Formula & Symmetry & Case & Method & Remark & Net spin moment of the cell [μB] & Largest spin moment on one atom [μB] \\
\hline
rhombohedral Sb₂Se₂Te & #166 & antimony-site niobium (Nb_Sb), 1 out of 14 & LDA & doubtful: the moment doesn't fit the electron count, so bands are partly filled on this k-mesh & 1.899 & 0.836 \\
cubic CrGa₆La₂ & #225 & neutral lanthanum monovacancy (V_La), calculated in a cell of 36 atoms & r²SCAN & not the ground state; doubtful & 8.972 & 2.752 \\